Simulation summary

formula	case	theory	remark	carbon-13 contact hyperfine coupling [MHz]	¹³C anisotropic hyperfine parameter b (A∥ = a + 2b) [MHz]
4H-SiC	O dopant on a C site adjacent to a Mg dopant on a Si site, 4H polytype, charge +1, spin 1/2, on the hexagonal site of C and the quasi-cubic site of Si, about C1 symmetry, nucleus: C with 4 Si at 1.88 to 1.90 Å, 2.89 Å from the atom with the most spin, the higher in isotropic coupling's size of 2 such	r²SCAN on HSE06 geometries	in a test radical the isotropic part was over 25% off the all-electron value	16.3	6.75